Simulation summary

Al2S2Se (No. 12) by vdW-DF-cx -> calculated band gap 2.10 eV
Nb3Si2 (No. 127) by DFT-HSE06 -> density of states within about 0.4 eV of the Fermi level 0.458 states/eV per atom
ordered Sn0.3125Si0.1875Ge0.5 (No. 6) by PET-OMat-S (machine-learned potential) -> bulk modulus 51 GPa
Sc4C2SbTe (No. 187), neutral point defect V_Te, 32-atom cell by DFT-PBEsol -> density of states within about 0.4 eV of the Fermi level 0.423 states/eV per atom
ordered In0.75Al0.125Ga0.125Se0.75S0.25 (No. 1) by optB88-vdW (remark: doubtful: it includes the strain energy of another functional's geometry) -> formation energy -0.60 eV per atom
ordered La2Br2.5Cl0.5 (No. 12), neutral point defect V_Br (site 2 of 3), 30-atom cell by TM -> density of states within about 0.4 eV of the Fermi level 0.577 states/eV per atom
Ta3NbS8 (R3m) by r²SCAN+D3(BJ) -> density 6.347 g/cm³, mean distance to the nearest neighbour 2.462 Å, lattice constant a 6.654 Å, lattice constant c 18.26 Å, mean distance from Ta to its 6 nearest neighbours 2.468 Å, mean distance from Nb to its 6 nearest neighbours 2.470 Å
ZrAuCu (No. 107) by DFT-PBEsol -> density of states within about 0.2 eV of the Fermi level 0.542 states/eV per atom, mean Fermi velocity 2.308 10⁵ m/s, shear modulus (Hill average) 37.50 GPa, Young's modulus (Hill average) 104.1 GPa, elastic constant C11 163.7 GPa, elastic constant C12 153.2 GPa